## GaN (gallium nitride), silicon-on-gallium substitution adjacent to a gallium monovacancy, charge +1, spin 3/2, about C1 symmetry, nucleus: Ga with 4 N at 1.92 to 1.98 Å, 5.16 Å from the atom with the most spin
hybrid DFT (HSE06) results
remark: a state with opposed spins is lower; the ground state is unsure
e²qQ/h for ⁶⁹Ga: -11.1 MHz
electric field gradient asymmetry parameter: 0.38
site spin magnetisation (Voronoi-cell integration): -0.005 electrons
PAW-sphere s spin population of the atom: -0.006 electrons
net p-electron spin within the atom's projector augmented-wave sphere: -0.011 electrons
d-projected spin magnetization within the atom's PAW sphere: 0.009 electrons